Computed values

r2SCAN + spin-orbit coupling predicts that SrAu2SnSe4 (I222) has a spin-splitting energy ΔE (VB) of 17 meV, a valence-band spin-splitting strength αv of 0.25 eV Å, a spin-splitting energy ΔE (CB) of 0.00 meV and a conduction band spin splitting parameter αc of 0.18 eV Å.
r2SCAN + spin-orbit coupling gives AgCoSe2 (R3m) a spin-splitting energy ΔE (VB) of 0.00 meV, a valence-band spin-splitting strength αv of 0.05 eV Å and a spin-splitting energy ΔE (CB) of 3 meV.
r2SCAN + spin-orbit coupling predicts that NaCa₂RhO₄ (Cmmm, orthorhombic) has a spin-splitting energy ΔE (VB) of 0.00 meV, a valence-band spin-splitting strength αv of 0.00 eV Å, a spin-splitting energy ΔE (CB) of 0.00 meV and a conduction band spin splitting parameter αc of 0.00 eV Å.
r2SCAN + spin-orbit coupling gives C₂₄H₃₈Si₂ (P1̄, triclinic) a spin-splitting energy ΔE (VB) of 0.00 meV, a valence-band spin-splitting strength αv of 0.00 eV Å, a spin-splitting energy ΔE (CB) of 0.00 meV and a conduction band spin splitting parameter αc of 0.00 eV Å.
r2SCAN + spin-orbit coupling predicts that Ba₇Ge(BO₃)₆ (R3̄, rhombohedral) has a spin-splitting energy ΔE (VB) of 0.00 meV, a valence-band spin-splitting strength αv of 0.00 eV Å, a spin-splitting energy ΔE (CB) of 0.00 meV and a conduction band spin splitting parameter αc of 0.00 eV Å.
r2SCAN + spin-orbit coupling predicts that RbMgGaF₆ (Imma, orthorhombic) has a spin-splitting energy ΔE (VB) of 0.00 meV, a valence-band spin-splitting strength αv of 0.00 eV Å, a spin-splitting energy ΔE (CB) of 0.00 meV and a conduction band spin splitting parameter αc of 0.00 eV Å.
r2SCAN + spin-orbit coupling gives In₃SnBr₅ (P2₁2₁2₁, orthorhombic) a spin-splitting energy ΔE (VB) of 23 meV, a valence-band spin-splitting strength αv of 0.20 eV Å and a spin-splitting energy ΔE (CB) of 72 meV.
r2SCAN + spin-orbit coupling predicts that C₁₀H₇F₂MnO₂ (P1̄, triclinic) has a spin-splitting energy ΔE (VB) of 0.00 meV, a valence-band spin-splitting strength αv of 0.00 eV Å, a spin-splitting energy ΔE (CB) of 0.00 meV and a conduction band spin splitting parameter αc of 0.00 eV Å.
r2SCAN + spin-orbit coupling gives Sr₅Al₂Sb₆ (Pnma, orthorhombic) a spin-splitting energy ΔE (VB) of 0.00 meV, a valence-band spin-splitting strength αv of 0.00 eV Å, a spin-splitting energy ΔE (CB) of 0.00 meV and a conduction band spin splitting parameter αc of 0.00 eV Å.
r2SCAN + spin-orbit coupling predicts that Li₂PbCdO₄ (I4̄2m, tetragonal) has a spin-splitting energy ΔE (VB) of 6 meV, a spin-splitting energy ΔE (CB) of 0.00 meV and a conduction band spin splitting parameter αc of 0.09 eV Å.
r2SCAN + spin-orbit coupling gives SnSb3As (Cc) a spin-splitting energy ΔE (VB) of 52 meV, a valence-band spin-splitting strength αv of 1.0 eV Å, a spin-splitting energy ΔE (CB) of 7 meV and a conduction band spin splitting parameter αc of 0.17 eV Å.
r2SCAN + spin-orbit coupling gives LiGa(CO₃)₂ (R3̄, rhombohedral) a spin-splitting energy ΔE (VB) of 0.00 meV, a valence-band spin-splitting strength αv of 0.00 eV Å, a spin-splitting energy ΔE (CB) of 0.00 meV and a conduction band spin splitting parameter αc of 0.00 eV Å.